According to DFT (r2SCAN), cleavage on the (110) plane of ZrC in Fm-3m (remark: this method missed its lab check; leaves out plastic flow and lattice trapping) has a Griffith fracture toughness K_Ic (min. over crack front orientations) of 1.48 MPa m^0.5 and a mode I critical stress intensity factor from the Griffith criterion, maximized over crack-front directions of 1.49 MPa m^0.5.
At the rev-vdW-DF2 level, few-layer MoSe2 (N = 5, stacking order AbA BcB AbA BcB AbA) (stacking notation starts at the bottom, capitals mark anions) (remark: not checked against measurements) shows a site-averaged electrostatic potential difference φ_2 − φ_1 (layers indexed bottom to top) of -40.8 mV, a site-averaged electrostatic potential difference φ_3 − φ_2 (layers indexed bottom to top) of 50.1 mV, a site-averaged electrostatic potential difference φ_4 − φ_3 (layers indexed bottom to top) of -50.1 mV and a site-averaged electrostatic potential difference φ_5 − φ_4 (layers indexed bottom to top) of 40.8 mV.
According to rev-vdW-DF2, the reaction 13/3 AlH3(N(CH3)3)(g) + TiBr4(g) → Al3Ti(s) + 4/3 AlBr3(g) + 13/3 N(CH3)3(g) + 13/2 H2(g) (remark: this method missed its lab check, putting depositions too far uphill) has a ΔE_el for the reaction of -0.63 eV, a ΔG_rxn (200 °C, each gas at 1 bar) of -4.74 eV, a ΔG_rxn (300 °C, each gas at 1 bar) of -5.53 eV and a ΔG_rxn (400 °C, each gas at 1 bar) of -6.34 eV.
At the ωB97M-V//ωB97X-D3(BJ) level, gaseous SiI (name: iodosilylidyne radical) shows a Si 3p contribution to the orbital occupied by the extra electron at the optimized anion geometry of 90 %, an I 5p contribution to the orbital occupied by the extra electron at the optimized anion geometry of 9 % and a root-mean-square (RMS) radius of the orbital occupied by the extra electron in the geometry-optimized anion of 2.0 Å.
At the r²SCAN+rVV10 level, a sliding vdW heterobilayer (top layer PtSe2, bottom layer HfSe2, 0° twist, initial stacking AbC AbC, final stacking AbC BcA) (anion positions in capital letters, lowest plane first, strained to remove the lattice mismatch) (remark: not checked against measurements) shows a sliding barrier (out of AbC AbC stacking) of 27.42 meV per unit cell, a sliding barrier per area (out of AbC AbC stacking) of 2.293 meV/Å², a sliding barrier (out of AbC BcA stacking) of 8.81 meV per unit cell and a peak interlayer shear stress (out of AbC AbC stacking) of 492 MPa.
At the transition-state theory on optB88-vdW//r²SCAN+rVV10 level, the reaction HfCp(NMe2)3 → C11H22HfN3* + H* (by C-H scission; HfCp(NMe2)3 = (cyclopentadienyl)tris(dimethylamido)hafnium) at a full inhibitor layer of 2,2,6,6-tetramethyl-3,5-heptanedione (enol) (bound by Hthd → C11H19O2* + ½ H2; 1.9 per nm²) on clean (0001) facet of Ru (10 Pa gas pressure, 1.57 nm² cell) (remark: not checked against measurements; a product has no bond to the surface, and might desorb; with estimated vibrations) shows a log10 of the rate constant of the reverse reaction in s⁻¹ at 250 °C of 6.4.
According to PBEsol ΔSCF on r²SCAN+rVV10 geometries, a Mo atom (in C5MoO5; bonded to 5 C, and to O of the surface) of the adsorbed product of the step Mo(CO)6 → Mo(CO)5* + CO on hydroxylated monoclinic HfO2(-111), with 2.3 terminal OH and 2.3 bridging OH per nm² (coverage 0.76 per nm²) (remark: its lab check passed, but had no case like this; its calibration, in a metal, may not carry over; the product may have lower forms; less sure for a transition metal in a compound) has a Mo 3d5/2 BE (vs. E_vac of the adsorbate-free surface, one-point calibration to experiment) of 233.46 eV.
At the ωB97M-V//ωB97X-D3(BJ) level, gaseous BMeCl (name: chloro(methyl)boron) shows a boron 2p content of the orbital vacated by vertical electron removal of 44 %, a boron 2s content of the orbital vacated by vertical electron removal of 21 %, a chlorine 3p content of the orbital vacated by vertical electron removal of 15 %, a hydrogen 1s content of the orbital vacated by vertical electron removal of 6 %, a weight of the vertical-ionisation hole orbital outside the span of the occupied free-atom shells of 10 % and a hole-orbital RMS radius (vertical ionisation) of 1.6 Å.
According to DFT (r2SCAN), a Zn atom (bonded to 4 O; 3.92 Å from the defect) at an O vacancy (charge +2; the missing O was bonded to 3 In and 1 Ga; nearest metals Ga at 2.1 Å, In at 2.5 Å, In at 2.5 Å, In at 2.7 Å and In at 3.3 Å) in a-InGaZnO (In:Ga:Zn = 3:1:1) (remark: not checked against measurements; a learned potential made the glass; without the cell's charged background, about 0.2 eV higher per unit of positive charge; with the core hole its sign may differ) has an initial-state ΔBE(Zn 1s) vs. the Zn mean in the defect-free film of 0.32 eV and a change in the atom's initial-state Zn 1s binding energy on introducing the defect of 0.20 eV.
At the PBEsol on r²SCAN+rVV10 geometries level, an orthorhombic (Pca2_1) Hf0.5Zr0.5O2(001) ferroelectric capacitor with Mo(110) electrodes at zero bias (abrupt single-domain model, ordered alloy of 8 cation layers, bcc Mo coherently strained to the film, cubic fluorite as the polarization reference, full Al substitution of the terminal cations and 1/2 O vacancies per terminal cation at the top interface, polarized upward) (remark: not checked against measurements) shows a change in electron barrier height at the top interface relative to the stoichiometric interface of -0.40 eV.
According to ωB97M(2)//PBE0-D3(BJ), the gas-phase reaction [Sr(OH)2]2 → 2 Sr(OH)2 (remark: not checked against measurements) has a dissociation enthalpy at 298 K of 253.3 kJ mol⁻¹.
At the B2GP-PLYP-D3(BJ)//ωB97X-D3(BJ) level, F⁺ fragment ion production via e⁻ + SnF2(OH)2 → SnF(OH)2 + F⁺ + 2e⁻ in the gas phase (remark: not checked against measurements) shows a 0 K thermochemical threshold energy of 22.04 eV.